interstitial O near the interface of amorphous Al2O3 on amorphous SiO2, 0.7 Å into the amorphous SiO2 from interface 2, bonded to 1 Al + 1 Si at charge +1, bonded to 1 Al + 1 Si at charge -2
functional: HISS
remark: one site in one model; the defect moves or rebonds away from this site; the same calculation in HSE06 missed its lab check
(+1/0) charge transition level above the VBM of amorphous Al2O3: 0.98 eV